DFT results

YTa2Fe3 (P4/mmm); r²SCAN; ε$_{1}$ at 633 nm: 3.8; imaginary part of the dielectric function at 633 nm: 22
RhVTaTi (P4mm); r²SCAN; calculated E$_{g}$: 0.00 eV